crystal & case & theory & remark & result \\
\hline
α-cristobalite SiO2(101) surface with a single-silanol density of 4.9 nm⁻² & reaction O-SiMe3* + AlMe3 → O-AlMe2* + SiMe4 (inhibitor's displacement; following O-H* + SiMe3(NMe2) → O-SiMe3* + HNMe2; the grafted Si is bonded to one O of the surface), 1.63 nm² simulation cell & r2SCAN+rVV10 & not checked against measurements & adsorption energy prior to reaction, negative for binding -1.19 eV; ΔE_rxn from the separated reactants to the separated products -0.97 eV; energy change from the separated reactants to the separated products, at the energetically preferred site found -1.14 eV; reaction energy ΔE, separated reactants → adsorbed products (before desorption) -1.37 eV; desorption energy of the gas-phase product 0.41 eV \\
amorphous Si3N4 with NH2 and NH surface densities of 4.3 and 4.3 nm⁻² & etch step (*N)2(*NH)Si(NH2) + H2O(g) → (*N)(*NH)Si(NH2)(OH) + *NH (H2O breaking the Si-N back bond (to *N)), Si site, reactant r(Si-N) = 1.71, 1.71, 1.81, 1.85 Å, rupture of the 1.85 Å bond, A_cell = 1.16 nm² & RPBE//r2SCAN+rVV10 & not checked against measurements; one patch of a glass that a learned potential made; one site of one small amorphous model; the surface is metastable, as it has a lower form & pre-reaction adsorption energy (negative = favorable) -0.19 eV \\
H-covered Si(001)-(2×1) with rebonded SB step edges, apart from the reacting sites & reaction GeH3C4H9(g) → GeH2C4H9* + H* (dissociative adsorption) at two neighbouring rebonded atoms at a step's foot (bare Si and bare Si), 4.73 nm² simulation cell & rev-vdW-DF2//r2SCAN+rVV10 & not checked against measurements & adsorption energy prior to reaction, negative for binding -0.82 eV; ΔE_rxn from the separated reactants to the product -2.82 eV \\
unpassivated monoclinic HfO2(-111) surface & reaction HfCl4 → HfCl3* + Cl* (dissociative adsorption), 1.31 nm² simulation cell & RPBE//r2SCAN+rVV10 & not checked against measurements & adsorption energy prior to reaction, negative for binding -1.02 eV; ΔE_rxn from the separated reactants to the product -0.88 eV \\
Ge(100)-(2×1):Br with one Br per dimer atom & etch step (*Ge)2GeBr2 + HF(g) → (*Ge)GeBr2F + *GeH (HF breaking the Ge-Ge back bond; once the site has reacted with 1 Br2), lateral cell size: 1.28 nm² & RPBE//r2SCAN+rVV10 & not checked against measurements; includes the strain of a crowded layer & pre-reaction adsorption energy (negative = favorable) 0.36 eV; reaction energy from separated reactants to product at the most favorable site found 0.74 eV \\
Si0.5Ge0.5(100) (2×1) reconstruction with one H on each atom of the dimers & etch step (*Ge)2(*SiH)GeH + H2O2(g) → (*Ge)(*SiH)GeH(OH) + *Ge(OH) (H2O2 breaking the Ge-Ge back bond), in-plane supercell area: 1.22 nm2 & r2SCAN+rVV10 & not checked against measurements; one random arrangement of the alloy & pre-reaction adsorption energy, negative for a bound state -0.30 eV; reaction energy from the separated reactants to the product, at the best site found -2.92 eV \\
hydroxylated α-Al2O3(0001) surface (15.3 bridging OH nm⁻²) & reaction O-H* + AlBr3 → O-AlBr2* + HBr (first ligand exchange), 1.37 nm² simulation cell & r2SCAN+rVV10 & not checked against measurements & adsorption energy prior to reaction, negative for binding -2.98 eV; ΔE_rxn from the separated reactants to the separated products -1.57 eV; energy change from the separated reactants to the separated products, at the energetically preferred site found -1.64 eV; reaction energy ΔE, separated reactants → adsorbed products (before desorption) -2.14 eV; desorption energy of the gas-phase product 0.57 eV \\
unpassivated monoclinic ZrO2(-111) surface & reaction Hf(NEtMe)4 → Hf(NEtMe)3* + NEtMe* (dissociative adsorption), 1.33 nm² simulation cell & r2SCAN+rVV10 & not checked against measurements; a more strongly bound state lies off this path & adsorption energy prior to reaction, negative for binding -3.46 eV \\
fluorinated anatase TiO2(101), with 5.2 terminal F and 5.2 bridging F per nm² & etch step *TiF2 + HCl(g) → *TiF2-Cl + H (on 1 F) (HCl splitting its H-Cl bond), lateral cell size: 1.16 nm² & rev-vdW-DF2//r2SCAN+rVV10 & not checked against measurements & pre-reaction adsorption energy (negative = favorable) -0.18 eV; energy of the same dissociation (from the separated reactants to its lowest product found, which may be bonded otherwise than in the equation) 0.83 eV \\
bare 4H-SiC(11-20) & etch step CH3F(g) → CH3 (on 1 Si) + F (on 1 Si) (CH3F breaking its C-F bond), in-plane supercell area: 1.07 nm2 & rev-vdW-DF2//r2SCAN+rVV10 & not checked against measurements & pre-reaction adsorption energy, negative for a bound state -0.66 eV \\
Ru(0001), with a quarter layer of O in hcp hollows (2×2) & reaction HfCl4 → HfCl3* + Cl* (dissociative adsorption), 1.01 nm² cell & rev-vdW-DF2//r2SCAN+rVV10 & not checked against measurements & adsorption energy prior to reaction, negative for binding -2.29 eV; ΔE_rxn from the separated reactants to the product -2.26 eV \\